Simulation summary

- NiAl in R-3m, neutral H interstitial, under +1.6% of biaxial strain in the (0001) plane ({111} on the underlying cubic axes), 32-atom cell, Al-rich: r2SCAN formation energy 0.2 eV
- TiSiC₂ in P3m1, neutral Si vacancy defect (Vac_Si) (site 2 of 2), -1.5% biaxial strain in the (0001) plane of the ordered structure, 32-atom supercell, referenced to the pure elements: AM05 (remark: doubtful: it includes the strain energy of another functional's geometry) formation energy 6.1 eV
- fluorite cadmium(II) fluoride in Fm3̄m, neutral Cu interstitial defect (Cuᵢ), 24-site supercell, μ_F at the F-rich limit: r2SCAN+rVV10 (remark: doubtful: it includes the strain energy of another functional's geometry) formation energy 2.7 eV
- GeSiO4 in P21/c, neutral O vacancy (next to 2 Ge and 1 Si), 36-atom cell, from the pure elements: PBEsol formation energy 5.0 eV
- cubic perovskite CsCdF3 in Pm-3m, neutral Cs vacancy, 40-atom cell, from the pure elements: PET-OMat-S+D3(BJ) (machine-learned potential) formation energy 5.7 eV
- In3PAs2 in P3m1, neutral P vacancy, 24-atom cell, from the pure elements: PBE (remark: doubtful) formation energy 2.2 eV
- Mg₂Zn₃O₅ in R3m, neutral Zn vacancy defect (Vac_Zn) (site 2 of 3), 30-atom host supercell, chemical potentials taken from the elemental phases: r2SCAN formation energy 6.1 eV
- Cd₂SSe in P3m1, neutral native Cd interstitial (Cdᵢ), 36-atom host supercell, chemical potentials taken from the elemental phases: PET-MAD-S 1.6 (machine-learned potential) formation energy 1.8 eV
- ScAgSn in P31m, neutral Sc-on-Sn antisite (Sc_Sn) (next to 6 Ag and 3 Sc), 27-atom host supercell, chemical potentials taken from the elemental phases: r2SCAN formation energy 2.1 eV
- TiHf3C3N in R3m, neutral C vacancy (site 2 of 3), 32-atom cell, from the pure elements: SevenNet-0 (machine-learned potential) formation energy 1.4 eV
- Pt₇PdGeSi₇ in Pm, neutral Si vacancy defect (Vac_Si) (site 4 of 5), 32-atom host supercell, chemical potentials taken from the elemental phases: SCAN (remark: doubtful: it includes the strain energy of another functional's geometry) formation energy 1.1 eV
- In₂GaAlO₆ in P6̄m2, neutral native O interstitial (Oᵢ), 30-atom host supercell, chemical potentials taken from the elemental phases: PBE+D4 (remark: doubtful: it includes the strain energy of another functional's geometry) formation energy 1.9 eV
- Mo₂SSeTe₂ in Cm, neutral S vacancy defect (Vac_S) (site 2 of 2), 24-atom host supercell, chemical potentials taken from the elemental phases: rVV10 formation energy 3.4 eV
- In₅GaN₆ in P3m1, neutral N vacancy defect (Vac_N) (site 3 of 6), 36-atom host supercell, chemical potentials taken from the elemental phases: PBE formation energy 1.3 eV
- InScN₂ in P3m1, neutral In vacancy defect (Vac_In), 36-atom host supercell, chemical potentials taken from the elemental phases: SevenNet-l3i5 (machine-learned potential) formation energy 5.0 eV
- α-Ti in P63/mmc, neutral Ti vacancy, 36-atom cell, from the pure elements: spline MEAM (force field) formation energy 2.3 eV; vs lab value: Ti (P63/mmc): vacancy formation energy 1.27 eV